First-principles data

When I4/mmm TiAl3 (001)/P4/nmm SnO (001) is calculated with r2SCAN+rVV10, the shortest nearest-neighbour distance across the interface is 2.73 angstrom and the potential step due to the interface dipole is 0.270 eV. When F-43m BP(110) on P-4m2 InGaP2(112) [zincblende (110)] is calculated with r2SCAN+rVV10, the ideal work of separation is 1.65 J m-2, the shortest nearest-neighbour distance across the interface is 1.96 angstrom and the potential step due to the interface dipole is 0.820 eV. We ran r²SCAN on ScFe6Ga6 (space group Immm, No. 71) and found that its calculated band-gap energy is 0.0 eV. When Fm-3m CaSe (100)/P4/nmm BaHfN2 (001) is calculated with r2SCAN+rVV10, the ideal work of separation is 0.982 J m-2, the shortest nearest-neighbour distance across the interface is 2.85 angstrom and the potential step due to the interface dipole is 2.52 eV. When Pmn21 WTe2 (001)/Fm-3m Ag (111) is calculated with r2SCAN+rVV10, the ideal work of separation is 0.844 J m-2, the shortest nearest-neighbour distance across the interface is 2.70 angstrom and the interfacial contact potential is 0.225 eV. When Ibam SiSe2 (110)/Pm-3m KZnF3 (100) is calculated with r2SCAN+rVV10, the ideal work of separation is 0.259 J m-2, the shortest nearest-neighbour distance across the interface is 2.72 angstrom and the potential step due to the interface dipole is -0.633 eV. When Fm-3m KI (100)/F-43m ZnSe (100), coincidence cell 2 is calculated with r2SCAN+rVV10, the ideal work of separation is 0.277 J m-2, the shortest nearest-neighbour distance across the interface is 2.72 angstrom and the potential step due to the interface dipole is -1.06 eV. When Ru2Si on top of InGaAs2 (110) is calculated with r2SCAN with HSE06 band edges (remark: this method failed a lab check: a barrier's change between two contacts on one III–V crystal; this method failed a lab check: a barrier's change between two nitrides or other such compounds on Si or Ge), the Schottky barrier height for electrons is -0.280 eV and the Schottky barrier height for holes is 0.799 eV.